Computed values

formula	symmetry	system	method	remark	result
CuScMg2	C2/m, no. 12	cadmium atom occupying a magnesium lattice site (Cd_Mg) (12-fold site), 1 in 16	hybrid DFT (HSE06)	-	density of states N(E) averaged over approximately E_F ± 0.4 eV 0.553 states/eV per atom
Au4In3Sn3Sb2	Cm	neutral Sn-on-Au antisite (next to 5 In and 3 Sb), 36-atom cell	hybrid DFT (HSE06)	-	density of states N(E) averaged over approximately E_F ± 0.4 eV 0.359 states/eV per atom
2Ha-tantalum diselenide	-	lead atom occupying a tantalum lattice site (Pb_Ta), 12.5% Pb	r2SCAN+rVV10	doubtful: the cells may differ in a second way, such as a distortion that only some of them made, so their differences needn't come from the stated change	density of states N(E) averaged over approximately E_F ± 0.4 eV 0.569 states/eV per atom
RhNiCu6	P4/mmm	-	DFT (PBEsol)	-	density of states N(E) averaged over approximately E_F ± 0.4 eV 0.799 states/eV per atom
Mo3TiZr2N6	P312, no. 149	neutral vacancy on the molybdenum sublattice (V_Mo) (site 2 of 3), 36-atom cell	DFT (PBEsol)	-	density of states N(E) averaged over approximately E_F ± 0.4 eV 0.376 states/eV per atom
SrAgAl3Ga3	P4mm	-	DFT (LDA)	-	density of states N(E) averaged over approximately E_F ± 0.4 eV 0.273 states/eV per atom
SnCr12Si3	Fm-3, no. 202	-	HISS	-	density of states N(E) averaged over approximately E_F ± 0.4 eV 0.433 states/eV per atom; enthalpy of mixing ΔH_mix from the Pm-3n end members Cr3Si and Cr3Sn 4.837 meV per atom
AlAg	P-3, no. 147	neutral vacancy on the aluminum sublattice (V_Al), 36-atom cell	hybrid DFT (HSE06)	-	density of states N(E) averaged over approximately E_F ± 0.4 eV 0.221 states/eV per atom
Cu4Ni3Co3	P3m1, no. 156	zinc atom occupying a nickel lattice site (Zn_Ni) (next to 6 Co and 6 Ni), 11.1% Zn	BEEF-vdW	-	density of states N(E) averaged over approximately E_F ± 0.4 eV 0.838 states/eV per atom; spin polarisation in the vicinity of the Fermi level -46.53 %; cell spin magnetic moment 16.79 μB; maximum atom-resolved spin moment 1.652 μB
Mg4SrBa	F-43m, no. 216	neutral strontium self-interstitial (Sr_i), 24-atom cell	LAK	-	density of states N(E) averaged over approximately E_F ± 0.4 eV 0.702 states/eV per atom
CaBe2Ge2-type Ni2CeAs2	-	-	DFT (PBEsol)	-	density of states N(E) averaged over approximately E_F ± 0.4 eV 2.168 states/eV per atom
Ru4LaB4	P42/n, no. 86	-	r2SCAN+SOC	-	density of states N(E) averaged over approximately E_F ± 0.4 eV 0.504 states/eV per atom
VMoSe4	Pmma, no. 51	neutral selenium on the vanadium site (Se_V), 24-atom cell	TM	-	density of states N(E) averaged over approximately E_F ± 0.4 eV 0.482 states/eV per atom; spin polarisation in the vicinity of the Fermi level -2.25 %; maximum atom-resolved spin moment 0.651 μB
LaCoPbGeSi	Imm2	-	AM05	-	density of states N(E) averaged over approximately E_F ± 0.4 eV 0.403 states/eV per atom
RuCoGaSi	F-43m	neutral Ga-on-Co antisite, 32-atom cell	mBEEF	-	density of states N(E) averaged over approximately E_F ± 0.4 eV 0.482 states/eV per atom
Fe6BSi2	P31m, no. 157	neutral vacancy on the iron sublattice (V_Fe) (13-fold site), 27-atom cell	hybrid DFT (HSE06)	-	density of states N(E) averaged over approximately E_F ± 0.4 eV 0.284 states/eV per atom; spin polarisation in the vicinity of the Fermi level -44.48 %; cell spin magnetic moment 40.66 μB; maximum atom-resolved spin moment 2.707 μB
ZnAu7	Fm-3m, no. 225	indium atom occupying a zinc lattice site (In_Zn), 1 in 4	r2SCAN+rVV10	-	density of states N(E) averaged over approximately E_F ± 0.4 eV 0.296 states/eV per atom
L10 AuCu	P4/mmm	Li substituting for Cu, 1 in 16	DFT (PBEsol)	-	density of states N(E) averaged over approximately E_F ± 0.4 eV 0.292 states/eV per atom
PdSi (palladium monosilicide)	P4/nmm, no. 129	-	r2SCAN+rVV10	-	density of states N(E) averaged over approximately E_F ± 0.4 eV 0.244 states/eV per atom
Ag3Al5	P1	neutral Al vacancy (site 5 of 5), 32-atom cell	DFT (r2SCAN)	-	density of states N(E) averaged over approximately E_F ± 0.4 eV 0.318 states/eV per atom
InTi2N MAX phase	-	niobium atom occupying a titanium lattice site (Nb_Ti), 1 in 16	DFT (r2SCAN)	-	density of states N(E) averaged over approximately E_F ± 0.4 eV 0.501 states/eV per atom
In2PdIrBa	Cmme, no. 67	-	DFT (r2SCAN)	-	density of states N(E) averaged over approximately E_F ± 0.4 eV 0.526 states/eV per atom
Zn6HfSc2	P6/mmm, no. 191	-	DFT (PBEsol)	-	density of states N(E) averaged over approximately E_F ± 0.4 eV 0.671 states/eV per atom
Ta2Al	I41/amd	-	v2-sregTM	-	density of states N(E) averaged over approximately E_F ± 0.4 eV 0.521 states/eV per atom